Computed values

crystal  space group  system  theory  lowest optical phonon at the zone centre (negative if imaginary) [cm⁻¹]
wurtzite SiC  -  under biaxial strain of +2.4% in the (10-10) plane  PET-MAD-S 1.6 (machine-learned potential)  261.5
monoclinic indium gallium aluminum oxide In2GaAlO6  Cm  -  MACE-MPA-0 (machine-learned potential)  63.30
IrPt3Si4  Pm  -  SevenNet-l3i5 (machine-learned potential)  -31.89
trigonal cobalt chloride CoCl2  P-3m1  -  r2SCAN+rVV10  167.3